First-principles data

monoclinic GeSi2O6 (C2), boron atom occupying a silicon lattice site, 12.5% B doping by DFT (PBE) → net spin magnetization integrated over the cell 1 Bohr magnetons, largest local spin magnetic moment μ_spin 0.257 Bohr magnetons
tetragonal WGeSi (I4mm) by WC → average DOS within approximately ±0.4 eV of the Fermi level 0.196 states/eV per atom
Ti2WSi5Ge (C2) by r2SCAN meta-GGA → formation energy -0.4 eV/atom
monoclinic ordered Si2.5Ge0.5C2 (Cm), phosphorus atom occupying a silicon lattice site (site 2 of 5), substituted fraction x = 1/15 by DFT (PBE) → ΔE_sub 1.5 eV
FeSi-type OsSi (001) surface, 9.5 Å thin film by DFT (PBEsol) → average nearest-neighbour interatomic distance 2.366 Å, film thickness (nucleus to nucleus) 8.249 Å, minimum interatomic distance 2.284 Å
rhombohedral La2IrAgSb2 (11-20) surface (R3m), 7.1 Å thin film by DFT (PBE) → calculated smallest valence-to-conduction band gap at the same k-point 0.523 eV
LiH (R-3m), under -2.4% of biaxial strain in the (111) plane by DFT (PBEsol) → cell length a 2.747 Å, lattice parameter c 6.972 Å
rhombohedral AlIn3NSb3 (R3m), selenium atom occupying a nitrogen lattice site, 1 in every 4, with +1.2% equibiaxial strain parallel to (0001) in the ordered crystal's frame by DFT (PBEsol) → cell length a 8.587 Å, lattice parameter c 10.55 Å, mean shortest interatomic distance from the doping site 2.544 Å, ΔV_atom/V_atom 2.331 %